DFT results

Compound; Space group; System; Functional; Formation enthalpy [eV per atom]
NiCu2Cl6; C2/m, No. 12; -; r²SCAN+U; -0.8
Ta51Ge14; P2, No. 3; without spin polarization; r2SCAN; -0.2
GaGe2As; Pmn2_1, No. 31; -; r2SCAN; -0.2
TaAu2; I4/mmm; -; r2SCAN; -0.1
RuAlO3; P2_1/c, No. 14; -; r2SCAN; -2.1
gallium(II) oxide; P4_2/m, No. 84; -; r²SCAN+rVV10; -1.7
SnGe7P16; Pm; -; r2SCAN; 0.0
CaMg15Si8; R3m; -; r2SCAN; -0.2
MgNi5As4; Cmc21; -; r²SCAN+rVV10; -0.4
Al2C; I4_1/amd, No. 141; -; r2SCAN; 0.1
Ta2FeTe6; C2/m, No. 12; -; r²SCAN+rVV10; -0.3
Rh2Sn6Ge; P-3m1; -; r2SCAN; -0.2
Ba2AgAu6; P31m; -; r2SCAN; -0.5
Ni6Pd8In; Fmmm; -; r2SCAN; -0.1
K3BaBi4MnFe7O20; Pmm2; -; r2SCAN; -1.7
BaRaSiO4; Pnma, No. 62; -; r2SCAN; -3.2
Mn3Ti2Zr3; R3m, No. 160; without spin polarization; r2SCAN; 0.1
MnTi2Sb3; P6_3/mmc, No. 194; -; r2SCAN; -0.5
SrCrTiO6; P-1; -; r2SCAN; -2.8
CO2; C2; -; optB86b-vdW; -1.1
RbNa(NO3)2; I-42d; -; r2SCAN; -1.0
IrSiO4; Pmma, No. 51; -; r2SCAN; -1.7
Zr2CsF9; I-42m, No. 121; -; r²SCAN+rVV10; -3.9
La3Ru7; P321; -; r2SCAN; -0.1